r2SCAN-D4/SMD//B3LYP-D4 with no outer waters run on aqueous conversion of [TiF2(OH)3(H2O)]²⁻ (octahedral, doublet) to [TiF2(OH)3]²⁻ (trigonal bipyramidal, doublet), balanced by liquid water (remark: not checked against measurements) finished: ΔG° at 25 °C = -18.8 kJ mol⁻¹
r2SCAN-D4/SMD//B3LYP-D4 with no outer waters run on aqueous conversion of [Ba(C2O4)(OH)(H2O)6]⁻ (distorted dodecahedral, singlet, ligand bound by 1 carboxyl O) to [Ba(C2O4)(OH)(H2O)5]⁻ (capped trigonal prismatic, singlet, ligand bound by 1 carboxyl O), balanced by liquid water; ligand, in any protonation state: oxalate (remark: not checked against measurements) finished: ΔG° at 25 °C = -2.0 kJ mol⁻¹
ωB97M-V/SMD//B3LYP-D4 with 12 explicit outer waters and a learned potential's vibrations run on aqueous conversion of [Zr(HPO4)(OH)(H2O)4]⁺ (pentagonal bipyramidal, singlet, ligand bound by 2 phosphoryl O, protonated at phosphoryl O) to [Zr(H2PO4)(OH)2(H2O)5]⁺ (square antiprismatic, singlet, ligand bound by 1 phosphoryl O, protonated at phosphoryl O ×2), balanced by liquid water; ligand, in any protonation state: phosphate (remark: not checked against measurements; unsure by about 10 kJ/mol) finished: ΔG° at 25 °C = 13.0 kJ mol⁻¹
PBE0-D3(BJ)/SMD//B3LYP-D4 with no outer waters run on aqueous conversion of [Mn(C2H5O7P2)(H2O)4]⁻ (octahedral, sextet, ligand bound by 2 phosphoryl O, protonated at alcohol O and phosphoryl O) to [Mn(C2H5O7P2)(H2O)2]⁻ (square pyramidal, sextet, ligand bound by 3 phosphoryl O, protonated at alcohol O and phosphoryl O), balanced by liquid water; ligand, in any protonation state: 1-hydroxyethane-1,1-diphosphonate (remark: not checked against measurements) finished: ΔG° at 25 °C = 10.5 kJ mol⁻¹